formula; space group; case; theory; result
Gd2Mo3O12; Pba2; at 300 K; r2SCAN; "cubic anharmonicity of the forces at classical thermal amplitudes as a percentage of the harmonic term 14; four-phonon scattering as a percentage of all scattering of heat-carrying phonons 38; off-diagonal contribution to lattice thermal conductivity in percent 61"
Al2TeSe2; I4_1md, tetragonal; at 300 K; r2SCAN+rVV10; "cubic anharmonicity of the forces at classical thermal amplitudes as a percentage of the harmonic term 18; four-phonon scattering as a percentage of all scattering of heat-carrying phonons 10; off-diagonal contribution to lattice thermal conductivity in percent 2"
AuSc3O6; P-1, triclinic; at 600 K; r2SCAN; "cubic anharmonicity of the forces at classical thermal amplitudes as a percentage of the harmonic term 21; four-phonon scattering as a percentage of all scattering of heat-carrying phonons 9; off-diagonal contribution to lattice thermal conductivity in percent 19"
Cd4OF6; P4_2/nmc, tetragonal; at 300 K; r2SCAN; "cubic anharmonicity of the forces at classical thermal amplitudes as a percentage of the harmonic term 22; four-phonon scattering as a percentage of all scattering of heat-carrying phonons 10; off-diagonal contribution to lattice thermal conductivity in percent 18"
RbFe2S3; Cmcm; at 600 K; r2SCAN; "cubic anharmonicity of the forces at classical thermal amplitudes as a percentage of the harmonic term 29; four-phonon scattering as a percentage of all scattering of heat-carrying phonons 32; off-diagonal contribution to lattice thermal conductivity in percent 21"
RbUO3Cl; P2_1/m, monoclinic; at 300 K; r2SCAN; "cubic anharmonicity of the forces at classical thermal amplitudes as a percentage of the harmonic term 16; four-phonon scattering as a percentage of all scattering of heat-carrying phonons 22; off-diagonal contribution to lattice thermal conductivity in percent 16"
Ba6Zn6ZrS14; I4/mcm, tetragonal; at 300 K; r2SCAN+rVV10; "cubic anharmonicity of the forces at classical thermal amplitudes as a percentage of the harmonic term 20; four-phonon scattering as a percentage of all scattering of heat-carrying phonons 12; off-diagonal contribution to lattice thermal conductivity in percent 24"
BaSrMgAsP; Cmc2_1, orthorhombic; at 300 K; r2SCAN+rVV10; "cubic anharmonicity of the forces at classical thermal amplitudes as a percentage of the harmonic term 18; four-phonon scattering as a percentage of all scattering of heat-carrying phonons 4; off-diagonal contribution to lattice thermal conductivity in percent 3"
pyrite-type PtP2; -; at 300 K; r2SCAN; "cubic anharmonicity of the forces at classical thermal amplitudes as a percentage of the harmonic term 10; four-phonon scattering as a percentage of all scattering of heat-carrying phonons 3; off-diagonal contribution to lattice thermal conductivity in percent 0.00"
Zn8Se7S; F-43m, cubic; at 300 K; r2SCAN; "cubic anharmonicity of the forces at classical thermal amplitudes as a percentage of the harmonic term 21; four-phonon scattering as a percentage of all scattering of heat-carrying phonons 13"
AlPS4; P-42c; at 300 K; r2SCAN+rVV10; "cubic anharmonicity of the forces at classical thermal amplitudes as a percentage of the harmonic term 15; four-phonon scattering as a percentage of all scattering of heat-carrying phonons 22; off-diagonal contribution to lattice thermal conductivity in percent 8"
MgMnTi2O6; R3, rhombohedral; at 600 K; r2SCAN+U; "cubic anharmonicity of the forces at classical thermal amplitudes as a percentage of the harmonic term 20; four-phonon scattering as a percentage of all scattering of heat-carrying phonons 9; off-diagonal contribution to lattice thermal conductivity in percent 20"
Sr2Sb2O5; Pnma, orthorhombic; at 600 K; r2SCAN; "cubic anharmonicity of the forces at classical thermal amplitudes as a percentage of the harmonic term 26; four-phonon scattering as a percentage of all scattering of heat-carrying phonons 11; off-diagonal contribution to lattice thermal conductivity in percent 20"
CaMg4S5; C2/m, monoclinic; at 300 K; r2SCAN; "cubic anharmonicity of the forces at classical thermal amplitudes as a percentage of the harmonic term 18; four-phonon scattering as a percentage of all scattering of heat-carrying phonons 16; off-diagonal contribution to lattice thermal conductivity in percent 10"
Ca4As2Se; Fd-3m, cubic; at 300 K; r2SCAN+rVV10; "cubic anharmonicity of the forces at classical thermal amplitudes as a percentage of the harmonic term 20; four-phonon scattering as a percentage of all scattering of heat-carrying phonons 5; off-diagonal contribution to lattice thermal conductivity in percent 5"
Sr3Y2Ge3O12 garnet; -; at 600 K; r2SCAN; "cubic anharmonicity of the forces at classical thermal amplitudes as a percentage of the harmonic term 22; four-phonon scattering as a percentage of all scattering of heat-carrying phonons 9; off-diagonal contribution to lattice thermal conductivity in percent 40"
ZnGa2Te2Se2; P1, triclinic; at 300 K; r2SCAN+rVV10; "cubic anharmonicity of the forces at classical thermal amplitudes as a percentage of the harmonic term 18; four-phonon scattering as a percentage of all scattering of heat-carrying phonons 8; off-diagonal contribution to lattice thermal conductivity in percent 1"
GeSi7; P-43m, cubic; at 300 K; r2SCAN; "cubic anharmonicity of the forces at classical thermal amplitudes as a percentage of the harmonic term 14; four-phonon scattering as a percentage of all scattering of heat-carrying phonons 5; off-diagonal contribution to lattice thermal conductivity in percent 0.00"
MnP2O7; P-1; at 600 K; r2SCAN+U; "cubic anharmonicity of the forces at classical thermal amplitudes as a percentage of the harmonic term 18; four-phonon scattering as a percentage of all scattering of heat-carrying phonons 25; off-diagonal contribution to lattice thermal conductivity in percent 16"
Sr2Mn2O5; Pbam, orthorhombic; at 600 K; r2SCAN+U; "cubic anharmonicity of the forces at classical thermal amplitudes as a percentage of the harmonic term 22; four-phonon scattering as a percentage of all scattering of heat-carrying phonons 13; off-diagonal contribution to lattice thermal conductivity in percent 22"
Ba5V3O12Cl; P63/m; at 300 K; r2SCAN; "cubic anharmonicity of the forces at classical thermal amplitudes as a percentage of the harmonic term 16; four-phonon scattering as a percentage of all scattering of heat-carrying phonons 12; off-diagonal contribution to lattice thermal conductivity in percent 29"
TiSn9O20; C2/m, monoclinic; at 600 K; r2SCAN; "cubic anharmonicity of the forces at classical thermal amplitudes as a percentage of the harmonic term 19; four-phonon scattering as a percentage of all scattering of heat-carrying phonons 8"
grumiplucite (Bi2HgS4); -; at 300 K; r2SCAN+rVV10; "cubic anharmonicity of the forces at classical thermal amplitudes as a percentage of the harmonic term 19; four-phonon scattering as a percentage of all scattering of heat-carrying phonons 13; off-diagonal contribution to lattice thermal conductivity in percent 12"
garnet-type Na3Li3Sc2F12; -; at 300 K; r2SCAN; "cubic anharmonicity of the forces at classical thermal amplitudes as a percentage of the harmonic term 23; four-phonon scattering as a percentage of all scattering of heat-carrying phonons 15; off-diagonal contribution to lattice thermal conductivity in percent 63"
CrSe2; P6_3/mmc, hexagonal; at 600 K; r2SCAN+rVV10; "cubic anharmonicity of the forces at classical thermal amplitudes as a percentage of the harmonic term 23; four-phonon scattering as a percentage of all scattering of heat-carrying phonons 7; off-diagonal contribution to lattice thermal conductivity in percent 0.00"
InTe; P-6m2, hexagonal; at 300 K; r2SCAN+rVV10; "cubic anharmonicity of the forces at classical thermal amplitudes as a percentage of the harmonic term 19; four-phonon scattering as a percentage of all scattering of heat-carrying phonons 17; off-diagonal contribution to lattice thermal conductivity in percent 1"
Ba2SrY2Cu2PtO10; C2/m; at 600 K; r2SCAN; "cubic anharmonicity of the forces at classical thermal amplitudes as a percentage of the harmonic term 22; four-phonon scattering as a percentage of all scattering of heat-carrying phonons 13; off-diagonal contribution to lattice thermal conductivity in percent 26"
YMgGaS4; Imma; at 300 K; r2SCAN; "cubic anharmonicity of the forces at classical thermal amplitudes as a percentage of the harmonic term 20; four-phonon scattering as a percentage of all scattering of heat-carrying phonons 7; off-diagonal contribution to lattice thermal conductivity in percent 5"
Zn2SeS; R3m, rhombohedral; at 300 K; r2SCAN; "cubic anharmonicity of the forces at classical thermal amplitudes as a percentage of the harmonic term 20; four-phonon scattering as a percentage of all scattering of heat-carrying phonons 13; off-diagonal contribution to lattice thermal conductivity in percent 1"
hcp Hf; P6_3/mmc, hexagonal; at 300 K; r2SCAN; "cubic anharmonicity of the forces at classical thermal amplitudes as a percentage of the harmonic term 14; four-phonon scattering as a percentage of all scattering of heat-carrying phonons 11; off-diagonal contribution to lattice thermal conductivity in percent 0.00"
Sr2AuP; P2_1/m, monoclinic; at 300 K; r2SCAN+rVV10; "cubic anharmonicity of the forces at classical thermal amplitudes as a percentage of the harmonic term 19; four-phonon scattering as a percentage of all scattering of heat-carrying phonons 8; off-diagonal contribution to lattice thermal conductivity in percent 5"
Hg2SnSiAs4; I-4, tetragonal; at 300 K; r2SCAN+rVV10; "cubic anharmonicity of the forces at classical thermal amplitudes as a percentage of the harmonic term 19; four-phonon scattering as a percentage of all scattering of heat-carrying phonons 33; off-diagonal contribution to lattice thermal conductivity in percent 8"